formula & space group & system & functional & result \\
\hline
CsSnSb & P63mc & - & HSE12s & calculated smallest direct gap 0.560 eV \\
zircon-type lutetium vanadate & No. 141 & substitutional P on the O site, site fraction 1/24 & HSE06 & ΔE_sub 7.04 eV \\
GaFrS₂ & No. 15 & - & r2SCAN & E_form -1.23 eV per atom \\
PtNi3CuAl3 & P4mm & Fe substituting for Pt, 1 in 4 & r2SCAN & ΔE_sub 1.55 eV \\